Calculated properties

Compound, Space group, Functional, E above hull [meV/atom], Cohesive energy of the solid [eV atom⁻¹], Theoretical density [g/cm3], DFT+SOC formation energy [eV atom⁻¹]
CdZnTe2, Cm, r2SCAN+rVV10, 8, 2.52, 5.76, -0.509
PtSeS, R-3m, r2SCAN+rVV10, 18, 4.39, 8.32, -0.423